DFT results

DFT (r2SCAN) run on Co2Si-type SnPd2, (101) face, terminated by Sn over Pd and 2 Pd finished: specific surface energy = 1.1 J/m²